Task: estimate the GGA-PBEsol result for a (100)-oriented tetragonal BaMg2AuAg surface (I4mm) (8.9 Å thick film).
Answer: surface energy 0.8 J/m2

Q: What does MACE-MPA-0 (machine-learned potential) give for a (110)-oriented cubic NiSbTe surface (P213) (8.9 Å thick film)?
A: The surface energy is 0.6 J/m2.

Task: estimate the HSEsol result for the (001) surface of Zr2Ti2C3 (C2/m) (5.3 Å film) (remark: doubtful: it includes the strain energy of another functional's geometry).
Answer: surface energy 2.4 J/m2

Q: What does HSE give for the (10-10) surface of TiPo (P63/mmc) (12.9 Å film) (remark: doubtful: it includes the strain energy of another functional's geometry)?
A: The surface energy is -0.3 J/m2.

Task: estimate the DFT-LDA result for a (100)-oriented orthorhombic InAlAsSb surface (Pmn21) (19.5 Å thick film) (remark: doubtful: it includes the strain energy of another functional's geometry).
Answer: surface energy 0.6 J/m2

Q: What does GGA-PBEsol give for a (110)-oriented tetragonal AgCu2 surface (I4/mmm) (9.6 Å thick film)?
A: The surface energy is 1.4 J/m2.

Q: What does HSE give for a (101)-oriented cristobalite SiO2 surface (P41212) (4.1 Å thick film) (remark: doubtful)?
A: The surface energy is 0.6 J/m2.
When SiO2 (amorphous) is measured, the mean surface energy is 0.259 J/m² (296 K, surface in air, HF solution calorimetry).

Task: estimate the PET-OMat-S (machine-learned potential) result for the (100) surface of W2NiP3 (C2/m) (18.2 Å film).
Answer: surface energy 1.7 J/m2

Task: estimate the GGA-PBEsol result for a (110)-oriented tetragonal Sc3Ir2Sn surface (P4/mmm) (8.8 Å thick film).
Answer: surface energy 1.5 J/m2

Task: estimate the HSE result for the (10-10) surface of RhNi2Te6 (P-31m) (17.5 Å film) (remark: doubtful: it includes the strain energy of another functional's geometry).
Answer: surface energy 0.7 J/m2

Task: estimate the SOGGA result for a (100)-oriented tetragonal Ga2AlNP2 surface (I-4m2) (5.5 Å thick film) (remark: doubtful: it includes the strain energy of another functional's geometry).
Answer: surface energy 1.0 J/m2

Q: What does HSE give for a (0001)-oriented rhombohedral Pt3AuSb8 surface (R-3) (7.5 Å thick film) (remark: doubtful: it includes the strain energy of another functional's geometry)?
A: The surface energy is 1.2 J/m2.